DFT results

compound; space group; case; theory; remark; result
c-In₂O₃; -; pair made of Ga incorporated on the In sublattice and F at an interstitial site (Ga_{In}–Fᵢ), charge 0, spin 1/2, on the In site with 6 O at a mean 2.18 Å, about C1 symmetry, nucleus: In with 6 O at 2.13 to 2.24 Å, 3.47 Å from the atom with the most spin; DD-PBE0 on HSE06 geometries; the isotropic part lacks core polarization; "¹¹⁵In isotropic hyperfine constant -17.2 MHz; anisotropic ¹¹⁵In hyperfine interaction constant b (A∥ = a + 2b) -0.54 MHz"
HCOOH adsorbed on (211)-oriented iridium after prior adsorption of 1.6 C₅H₅ groups per nm²; -; supercell area of 1.82 nm²; rev-vdW-DF2; "this method missed its lab check on clean surfaces; the clean surface's cell may differ in width"; shift in adsorption energy vs. the clean surface (positive if weaker) 0.06 eV
Al(C2H5)F2 adsorbed on Al-terminated NiAl(100); -; -; optB88-vdW//rev-vdW-DF2; the same calculation in rev-vdW-DF2 missed its lab check on binding energies; "ΔG_ads (harmonic approximation, 200 °C, 10 Pa) -1.28 eV; ΔG_ads (harmonic approximation, 300 °C, 10 Pa) -1.00 eV; ΔG_ads (harmonic approximation, 400 °C, 10 Pa) -0.73 eV"
clean Mo(110) surface after addition of 4.8 F/nm²; -; recoil ejection of MoF from the surface, MoF kicked as a unit along the outward surface normal, shared ligands included, bound by 10 Mo-Mo, 1 Mo-F and 2 F-Mo bonds, Mo 1.37 Å below the topmost atom, 0.84 nm² supercell, T = 0 K, one 9.81 eV recoil trajectory; r2SCAN molecular dynamics; -; "ΔE_pot at 145.31 fs 7.93 eV; ΔE_pot at 187.81 fs 7.95 eV; ΔE_pot at 253.19 fs 7.91 eV"
rhombohedral LaAlO₃; -; Co incorporated on the Al sublattice (CoAl), total magnetization (μB): 2 for q = 0, 3 for q = -1, metastable minimum for q = 0; DD-r2SCAN + one-dimensional multiphonon theory with HSE06 coupling; "a lower electronic state was found; from an extrapolated curve; other routes probably dominate; such values missed their lab check badly, and real capture can be far faster"; direct nonradiative multiphonon hole capture cross section at room temperature, initial charge state -1 8.5e-18 cm²
Zn₂SnO₄ (P₄₁₂₂):Ti_Zn 12.5%, 3.1×10²¹ cm⁻³; -; neutral dopant in a periodic supercell, site coordinated by 6 O, undoped r2SCAN lattice parameters, without SOC; DFT (r2SCAN); "not checked against measurements; one dopant per cell can't show mixed charge states"; n/N_D 1
β-Ga₂O₃; C2/m; Os incorporated on the Ga sublattice (OsGa), 6-fold O-coordinated Ga site, mean distance 2.00 Å, total magnetic moment 2 μB for q = +1 and 1 μB for q = 0; r2SCAN + one-dimensional multiphonon theory with HSE06 coupling; "other routes probably dominate; such values missed their lab check badly, and real capture can be far faster"; σ_n(T = 300 K) for direct multiphonon capture of an electron at a defect of charge +1 4e-19 cm²
the reaction Ti(CH3CH(CH3)O)4* → Ti(CH3CH(CH3)O)3* + CH3CH(CH3)O* on Si-terminated C54-TiSi2(111) precovered with 8.8 Si per nm²; -; 1.82 nm² cell; optB88-vdW//rev-vdW-DF2; "the same calculation in rev-vdW-DF2 missed its lab check on clean surfaces' barriers; the search may have missed a lower arrangement of the layer; the path may rise further; only an estimate, as no saddle converged"; "activation energy (E_a) relative to the adsorbed reactant state 0.37 eV; TS energy vs. gas-phase reactant -1.59 eV"